crystal	space group	case	functional	remark	result
SrPtAs	#194	(11-20) surface plane, 10.7 Å film	r2SCAN meta-GGA	-	DOS near E_F (about ±0.4 eV) 0.556 states/eV per atom
α-manganese telluride	-	(11-20) surface plane, 4.2 Å film	DFT (PBE)	not the ground state	DOS near E_F (about ±0.4 eV) 0.744 states/eV per atom; spin polarization near the Fermi level 9.11 %; largest on-site spin moment 4.077 μ_B